Crystal  Space group  Case  Theory  Remark  Result
Sr2PtAl  R3m, #160  neutral Sr interstitial (Sr_i), supercell size: 28 atoms, reference: pure elements  SG4  doubtful: it includes the strain energy of another functional's geometry  defect formation energy 1.54 eV
Sc4RuPd3  P4/mmm, #123  (110) facet, 11.3 Å thick  HISS  doubtful: it includes the strain energy of another functional's geometry  surface energy γ 1.60 J/m²
In4Si  P-1  -  DFT-PBEsol  -  density of states within about 0.4 eV of the Fermi energy 0.411 states/eV per atom
Zr2Te  C2/m, #12  neutral missing Te atom (v_Te) (site 2 of 2), cell size N_atoms = 36  HSEsol  -  density of states within about 0.4 eV of the Fermi energy 0.527 states/eV per atom
β-GaSe  P6_3/mmc, #194  Ti atom occupying a Ga lattice site (Ti_Ga), substitution level 1/16  PET-OMat-S+D3(BJ) (machine-learned potential)  -  ΔE_sub 0.60 eV
Cd4SSeTe2  Pmm2  neutral S vacancy, 32-atom cell  DFT-PBEsol  -  mean outward relaxation of the nearest neighbours around the defect -0.201 Å; maximum host-atom displacement Δr_max 0.848 Å
Cs2Sr2STe2  C2/m, #12  -  DFT (r2SCAN)  -  V/N 46.9 Å3/atom
SrPtGa3  Cmcm  -  DFT (r2SCAN)  -  formation energy per atom -0.76 eV/atom
ScRh4Ga3  R-3m, #166  (10-10) facet, 6.2 Å thick  DFT-PBEsol  -  workfunction 4.27 eV
V2AgO6  P-1  (100) surface, 10.4 Å film  DFT (r2SCAN)  doubtful  electron affinity χ 6.63 eV
Mg2CdZn2Te5  I-4m2, #119  Bi atom occupying a Mg lattice site (Bi_Mg), substitution level 1/6  DFT-PBEsol  doubtful: it relaxed to a cell whose proportions differ from the given one's by over 8%  calculated maximum gap around the Fermi energy 0.869 eV; calculated HOMO-LUMO gap 0.000 eV
A15 Nb3Ir  -  Sb atom occupying an Ir lattice site (Sb_Ir), doped with 25% antimony  DFT-PBEsol  -  density of states within about 0.4 eV of the Fermi energy 0.940 states/eV per atom